Simulation summary

HSE06 predicts that the Zr-O pair (Zr_Hf–Oᵢ) in polar orthorhombic hafnia (#29) (charge -1, spin 1/2, about C1 symmetry, nucleus: Hf with 8 O at 2.02 to 2.88 Å, 2.88 Å from the atom with the most spin) (remark: this charge is never the stable one; the electron may be partly the host's own) has a ∫(ρ↑ − ρ↓) dV over the atom's Voronoi cell of -0.008 electrons and a d-orbital spin population in the atom's PAW sphere of -0.008 electrons.
LAK on r²SCAN geometries gives an O atom (bonded to 1 In and 2 Ga at 1.85 to 2.22 Å) in non-crystalline In–Ga–Zn oxide with [In]:[Ga]:[Zn] = 2:3:1 (non-defective cell, melt-quench realization 8) (remark: such values missed their lab check; a learned potential made the glass) a ¹⁷O C_Q of 4.17 MHz.
r²SCAN with semicore states gives an In atom (bonded to 6 O at 2.03 to 2.64 Å) in In-Zn-O in the amorphous phase (In:Zn at. ratio 1:1) (non-defective cell, melt-quench realization 6) (remark: such values missed their lab check, which had only other elements; a learned potential made the glass) a ¹¹⁵In nuclear quadrupole coupling constant (C_Q) of -399 MHz.
rev-vdW-DF2//r²SCAN+rVV10 gives the reaction SiF4(g) → SiF3* + F* (dissociative adsorption) at two bonded surface atoms (bare Ge and bare Ge) on otherwise H-covered Ge(110) (1.36 nm² cell) (remark: not checked against measurements) an E_ads before reaction (negative = bound) of -0.18 eV and a reaction energy ΔE, separated reactants → product of -0.27 eV.